DFT results

Q: What does r2SCAN give for an O atom (bonded to 3 In and 1 Zn at 1.90 to 2.45 Å) in a-InGaZnO4 model prepared by cooling at 3 K/ps (defect-free, melt-quenched sample 7) (remark: such values missed their lab check; a learned potential made the glass)?
A: The C_Q (e²qQ/h) of ¹⁷O is 2.85 MHz and the electric field gradient asymmetry parameter is 0.54.